Calculated properties

- Pd₄ZnIn₃ in P4/mmm, tetragonal: r2SCAN meta-GGA resistivity–mean free path product along the worst axis 12.2 ×10⁻¹⁶ Ω m²
- ScMgAu₄ in C2/m, monoclinic: r2SCAN meta-GGA resistivity–mean free path product along the worst axis 14.1 ×10⁻¹⁶ Ω m²
- ScMgSn4 in I4/mcm: r2SCAN meta-GGA resistivity–mean free path product along the worst axis 28.3 ×10⁻¹⁶ Ω m²
- La2Ag3AuAl4 in P-4m2: r2SCAN meta-GGA resistivity–mean free path product along the worst axis 20.3 ×10⁻¹⁶ Ω m²
- RhPt9Zn2 in P4/mmm: r2SCAN meta-GGA resistivity–mean free path product along the worst axis 22.1 ×10⁻¹⁶ Ω m²
- Pd5PtCu2 in Pbam: r2SCAN meta-GGA resistivity–mean free path product along the worst axis 8.15 ×10⁻¹⁶ Ω m²
- Mg₂TiRh₄Ga in P4/mmm, tetragonal: r2SCAN meta-GGA resistivity–mean free path product along the worst axis 21.1 ×10⁻¹⁶ Ω m²
- Ca₂Ni₃RhGe₄ in P4̄m2, tetragonal: r2SCAN meta-GGA resistivity–mean free path product along the worst axis 38.3 ×10⁻¹⁶ Ω m²
- Cu₃Ag in C2/m, monoclinic: r2SCAN meta-GGA resistivity–mean free path product along the worst axis 9.03 ×10⁻¹⁶ Ω m²
- Lu3Ir2Hg in P4/mmm: r2SCAN meta-GGA resistivity–mean free path product along the worst axis 17.6 ×10⁻¹⁶ Ω m²
- Zr₄Nb₂In₃C₃ in C2/c, monoclinic: r2SCAN meta-GGA resistivity–mean free path product along the worst axis 39.8 ×10⁻¹⁶ Ω m²
- Ba₃NiZn₃ in C2/m, monoclinic: r2SCAN meta-GGA resistivity–mean free path product along the worst axis 35.4 ×10⁻¹⁶ Ω m²
- Sc₂MnPd in P4/mmm, tetragonal: r2SCAN meta-GGA resistivity–mean free path product along the worst axis 12.1 ×10⁻¹⁶ Ω m², transport spin polarization P_t 55 %
- Y₆Ag₅Sb in Immm, orthorhombic: r2SCAN meta-GGA resistivity–mean free path product along the worst axis 28.0 ×10⁻¹⁶ Ω m²
- La₂Pt₅Zn₅ in Pmmm, orthorhombic: r2SCAN meta-GGA resistivity–mean free path product along the worst axis 23.8 ×10⁻¹⁶ Ω m²
- PaNiRh₂ in P4/mmm, tetragonal: r2SCAN meta-GGA resistivity–mean free path product along the worst axis 14.8 ×10⁻¹⁶ Ω m², transport spin polarization P_t -1 %